Calculated properties

compound  symmetry  system  functional  remark  result
tetragonal Ag2 Pd1 Sc3  P4/mmm, no. 123  neutral vacant Pd site (Va(Pd)), supercell size: 24 atoms, reference: pure elements  PBEsol  -  E_f 2.47 eV
trigonal Ba3 Li1 Nb2 O9  P3̄m1, no. 164  neutral vacant Ba site (Va(Ba)) (site 1 of 2), supercell size: 45 atoms, reference: pure elements  MACE-MPA-0 (machine-learned potential)  -  E_f 9.60 eV
cubic Al1 Dy1  Pm3̄m, no. 221  (110)-oriented surface, 5.0 Å thick film  r2SCAN  -  electron work function 2.91 eV
monoclinic N2 S1 Se2 Y4  C2/m, no. 12  -  r2SCAN  -  theoretical E_gap 1.79 eV
trigonal H6 Li1 Mn1 Rb1 Tl1  P3m1, no. 156  -  PBEsol  -  E_f -0.08 eV atom⁻¹
tetragonal Ba1 Mg2 Si2  I4/mmm, no. 139  (100)-oriented surface, 9.2 Å thick film  HSE06  -  electronic density of states near the Fermi level (within about 0.2 eV) 0.203 states/eV per atom
GaAl3PSb3  Amm2  -  mBJ  -  theoretical largest energy gap near the Fermi level 0.902 eV; theoretical HOMO-LUMO energy gap ΔEHL 0.902 eV
In2TiO5  Cmcm  neutral O interstitial, 48-atom cell, from the pure elements  MACE-MPA-0 (machine-learned potential)  -  E_f 1.05 eV
hexagonal C1 S1 Sc1 Y1  P6₃mc, no. 186  (112̄0)-oriented surface, 3.5 Å thick film  r2SCAN  -  CBM depth below vacuum 2.14 eV
CaRuCoSi2  I-4m2  -  r²SCAN+rVV10  -  electronic density of states near the Fermi level (within about 0.4 eV) 0.471 states/eV per atom
zinc-blende GaN  F-43m  Ir substituting for Ga, 1 in 16  PBEsol  -  net spin magnetization integrated over the cell 1.996 Bohr magnetons; largest atomic spin magnetic moment 0.747 Bohr magnetons
cubic Li1 Rh1 Sb1 Sc1  F4̄3m, no. 216  neutral Rh on the Li site (Rh(Li)), supercell size: 64 atoms, reference: pure elements  HSE06  doubtful: it includes the strain energy of another functional's geometry  E_f 0.55 eV
monoclinic Al1 Ga1 Mg1 Te4  C2, no. 5  -  HSE06  -  average bond length from Al to its 4 closest atoms 2.629 angstrom
hexagonal Ba1 Ga2 Ir1  P6₃/mmc, no. 194  neutral vacant Ba site (Va(Ba)), supercell size: 32 atoms, reference: pure elements  optB88-vdW  doubtful: it includes the strain energy of another functional's geometry  E_f 2.61 eV
PdAg2  Pnma  (001) surface, 9.1 Å film  PBEsol  -  specific surface energy 1.27 J/m²
rhombohedral Ga2 Pd1 Sr1  R3̄m, no. 166  (112̄0)-oriented surface, 10.8 Å thick film  r2SCAN  doubtful: it includes the strain energy of another functional's geometry  specific surface energy 0.93 J/m²
orthorhombic As1 Cd1 Na1  Pnma, no. 62  (001)-oriented surface, 16.0 Å thick film  r2SCAN  -  CBM depth below vacuum 3.11 eV
tetragonal Cr5 V3  P4/mmm, no. 123  -  PBEsol  without LO-TO splitting  maximum zone-center phonon frequency (no LO-TO splitting) 351 1/cm
tetragonal Ag1 Cu2 Ni1  I4/mmm, no. 139  neutral interstitial H atom (Hᵢ), supercell size: 32 atoms, reference: pure elements  rev-vdW-DF2  doubtful: it includes the strain energy of another functional's geometry  E_f 0.31 eV
monoclinic Hf1 S3 Te1 Zr1  Pm, no. 6  atomically thin sheet, number of layers: 2  HSE06+D3  -  mean nearest-neighbour (NN) spacing 2.583 angstrom; thickness excluding van der Waals radii 9.850 angstrom; average interlayer distance d 6.463 angstrom
orthorhombic Cu5 Pt6 W1  Cmmm, no. 65  -  OFR2  doubtful: it includes the strain energy of another functional's geometry  E_f -0.19 eV atom⁻¹
rhombohedral ordered Sr₀.₃₇₅Ca₀.₆₂₅  R3̄m, no. 166  neutral vacant Sr site (Va(Sr)) (next to 3 Ca and 9 Sr), Ca-rich limit, 32-atom supercell  r2SCAN  -  E_f 1.14 eV
RbCaH2F  P4/mmm  Ba substituting for Rb, 1 in 6  DD-r²SCANH  -  theoretical largest energy gap near the Fermi level 4.588 eV; theoretical HOMO-LUMO energy gap ΔEHL 0.000 eV
orthorhombic In5 S3 Sb3  Pmm2, no. 25  -  PBEsol  -  E_f -0.22 eV atom⁻¹